| crystal | case | functional | remark | 298 K enthalpy referenced to the isolated reactants [kJ mol⁻¹] |
|---|---|---|---|---|
| reactant complex of the gas-phase ligand exchange Cu(acac)2 + SiH3N(CH3)2 → Cu(N(CH3)2)(acac) + SiH3OC(CH3)(CHC(CH3)(O)) | doublet; acac: acetylacetonate | ωB97M-V//ωB97X-D3(BJ) | not checked against measurements | -49.4 |
| the reactant complex of the gas-phase oxidative addition Pt(CH3)2 + HCl → PtH(CH3)2Cl | singlet | PBE0-D3(BJ)//ωB97X-D3(BJ) | not checked against measurements | -33.3 |
| product complex of the gas-phase reaction Si(CH3)3(OCH3) + Si(OH)(OSiH3)3 → Si(CH3)3(OSi(OSiH3)3) + CH3OH | singlet; second reactant: a molecular model of a lone silanol; surface modeled: silica | PBE0-D3(BJ)//ωB97X-D3(BJ) | not checked against measurements | -56.4 |
| reactant complex of the gas-phase reaction CoCp(CO) + B(OH)(OSiH3)2 → CoH(OB(OSiH3)2)Cp(CO) | triplet; second reactant: a molecular model of boron's hydroxyl; surface modeled: silica | r2SCAN-D4//ωB97X-D3(BJ) | not checked against measurements | -41.3 |
| exit-channel complex of the gas-phase TiCl₄ + AlI₃ → TiCl₃I + AlClI₂ ligand exchange | 2S+1 = 1 | PW6B95-D3(BJ)//ωB97X-D3(BJ) | not checked against measurements | -62.1 |
| Al(CH₃)₃···Cl pre-reaction complex for gas-phase abstraction leading to Al(CH₂)(CH₃)₂ + HCl | 2S+1 = 2 | r2SCAN-D4//ωB97X-D3(BJ) | not checked against measurements | -220.7 |
| intermediate in the gas-phase ligand metathesis MoOF₄ + AlH(CH₃)₂ → MoH(O)F₃ + Al(CH₃)₂F | spin multiplicity 1, containing both the breaking and the forming bonds | ωB97M-V//ωB97X-D3(BJ) (ωB97X-V for some structures) | not checked against measurements | -147.4 |
| gas-phase oxidative-addition intermediate (reactants RhH(CO)₃ + H₂, product RhH₃(CO)₃) | spin multiplicity 1, containing both the breaking and the forming bonds | r2SCAN-D4//ωB97X-D3(BJ) | not checked against measurements | -10.0 |